Calculated properties

| Crystal | Symmetry | Case | Functional | Remark | Magnetic moment [μB/atom] |
|---|---|---|---|---|---|
| Na3Fe3NiO8 | R-3m | +0.8% (0001) biaxial strain | PBE | doubtful | 0.20 |
| Na2CoMo2O8 | P-1 | - | r²SCAN | - | 0.00 |